## AlCoMnB2 [Amm2]
PBEsol results
a-axis length: 2.765 Å
cell length b: 2.884 Å
c-axis lattice parameter: 11.13 Å
theoretical density: 6.079 g/cm3
average nearest-neighbor distance ⟨dNN⟩: 1.992 Å
shortest interatomic distance: 1.748 Å

## A15 triniobium aluminide, Sc-on-Nb substitution (Sc_Nb), 1 of 24 replaced
PBEsol results
substitution energy E_sub: 0.17 eV

## NiWO4 [P21/c], (010) surface, 7.0 Å film
HSE06 results
EA: 5.55 eV

## Ni7Co4Fe [P-1], (001) facet, t_film = 12.0 Å
PBEsol results
theoretical energy band gap: 0.00 eV

## CuClI [P-1], (100) facet, t_film = 12.0 Å
MVS results
electronic DOS in a window of about ±0.2 eV centered on the Fermi energy: 0.987 states/eV per atom

## Zr3Hf4C2N5 [I4mm]
PBEsol results
K0: 269 GPa

## BaGeAsP [I212121]
PBEsol results
K0: 47 GPa

## Sn2S3 (ditin trisulfide), two-dimensional structure
WC results
EA: 4.63 eV

## PtPd2F9 [P321]
r²SCAN-L results
remark: doubtful: it includes the strain energy of another functional's geometry
E_f: -1.30 eV per atom

## Nb6Zn7 [R-3m], In substituting for Zn (6-fold site), 1 in 28
PBEsol results
electronic DOS in a window of about ±0.4 eV centered on the Fermi energy: 0.649 states/eV per atom

## CuPt6Co5, thin (010)-oriented layer, ~11 Å thick ({110} of the parent tetragonal lattice)
HISS results
theoretical energy band gap: 0.00 eV

## Pd5Sn [R32], (10-10) surface, 4.2 Å film
r2SCAN results
vacuum work function: 4.61 eV